| compound | symmetry | system | functional | work function [eV] |
|---|---|---|---|---|
| Bi2In6Ni(10-10) slab | P-62m | 13.8-Å-thick slab | HSE06 | 4.18 |
| Ag4Au4Pd(100) slab | I4/mmm | 8.6-Å-thick slab | PBEsol | 4.75 |
| Nb3Zr2Hf2N7(100) slab | C2/m | 9.9-Å-thick slab | HSE06 | 3.02 |
| Sc2Ru3Al | Cmmm | (010) surface, 6.6 Å film | PBEsol | 4.40 |
| Fe2Y5(001) slab | C2/c | 10.3-Å-thick slab | PBEsol | 3.31 |
| InSnSe3 | P-1 | (001) surface, 14.4 Å film | optPBE-vdW | 5.27 |
| SrRh2Zn | - | (11-20) film, about 11 Å thick (on the ordered crystal's own axes) | HISS | 3.56 |
| ReMo2WSe8 | Pm | two-dimensional (2D) nanosheet, 2L | rVV10 | 4.02 |